{"compound": "monoclinic hafnium dioxide", "space_group": "P21/c, No. 14", "system": "substitutional Cd on the Hf site (Cd_Hf), spin magnetic moments of 1 and 0 μB in charge states +1 and 0, respectively", "method": "HSE", "remark": "the same atoms are lower as another defect; from an extrapolated curve; such values missed their lab check", "relaxation energy in charge state +1, from the equilibrium geometry of charge state 0 [eV]": 1.00, "Huang–Rhys factor in charge state +1, starting from the geometry of charge state 0": 29}